Simulation summary

Formula; Space group; Theory; Result
Cd₂ZrF₈·6H₂O; C2/c; r²SCAN+rVV10; "K/μ 2.88; longitudinal acoustic velocity 4.58 km s⁻¹; transverse acoustic velocity 2.23 km s⁻¹; average sound velocity 2.51 km s⁻¹; TD 354 K; minimum lattice thermal conductivity 1.1 W m⁻¹ K⁻¹"
Rb₂NpI₄Cl₂; C2/m; hybrid DFT (HSE06); theoretical bandgap 2.28 eV
Mg30FeCrO32; Pmmm; r²SCAN+U; "mean atoms-in-molecules (AIM) charge on Mg 1.74 e; mean atoms-in-molecules (AIM) charge on Fe 1.39 e; mean atoms-in-molecules (AIM) charge on Cr 1.42 e; mean atoms-in-molecules (AIM) charge on O -1.72 e"
Nd₂ReC₂; Pnma; DFT (r2SCAN); product of resistivity and electron mean free path along the least favourable axis 40.2 ×10⁻¹⁶ Ω m²